1. migration of B along a Σ3 [1-10](111) symmetric tilt grain boundary in fcc-Cu: DFT-PBEsol (remark: the same calculation in r2SCAN missed its lab check) activation energy for migration of interstitial B along [1-10] 0.75 eV, activation energy for migration of interstitial B along [11-2] 0.75 eV
2. diffusion of B along a Σ9 (221)[1-10] symmetrical tilt grain boundary in body-centred cubic Mo: RPBE (remark: the same calculation in r2SCAN missed its lab check) activation energy for migration of interstitial B along [1-10] 1.38 eV, activation energy for migration of interstitial B along [11-4] 2.02 eV